Computed values

Ni3RuGe2 (space group Pmc2_1, #26), (0 0 1) surface, spin-unpolarized
functional: r2SCAN meta-GGA
surface energy σ: 1.9 J/m^2

AgPt5S8 (space group F-43m), (100) surface
functional: r2SCAN meta-GGA
surface energy σ: 0.6 J/m^2

Ca2GaSnN (space group P2_1/m, #11), (0 1 1) surface
functional: r2SCAN+rVV10
surface energy σ: 0.8 J/m^2

Ta11Al4 (space group P2/m, #10), (1 0 -2) surface
functional: r2SCAN meta-GGA
surface energy σ: 2.6 J/m^2

Sc3CuAl3Ge2 (space group P-62m), (11-20) surface
functional: r2SCAN meta-GGA
surface energy σ: 1.3 J/m^2

LaPt2Zn4 (space group P4_2/mnm, #136), (3 0 1) surface
functional: r2SCAN meta-GGA
surface energy σ: 1.2 J/m^2

Ni2SnSe3 (space group P-3m1, #164), (10-12) surface
functional: r2SCAN+rVV10
surface energy σ: 0.6 J/m^2

Ni15CuSi24 (space group P3m1, #156), (01-13) surface, spin-unpolarized
functional: r2SCAN meta-GGA
surface energy σ: 1.8 J/m^2

Mn2Pt5Ga (space group Pbam, #55), (0 4 1) surface
functional: r2SCAN meta-GGA
surface energy σ: 1.6 J/m^2

Ba8Pt7ZrTe8O48 (space group P312, #149), (0001) surface
functional: r2SCAN meta-GGA
surface energy σ: 0.9 J/m^2

Ca11Fe2N10 (space group Cm), (11-2) surface
functional: r2SCAN meta-GGA
remark: may be polar
surface energy σ: 0.9 J/m^2

Sb3AsS6 (space group Pmc2_1, #26), (0 1 2) surface
functional: r2SCAN+rVV10
surface energy σ: 0.3 J/m^2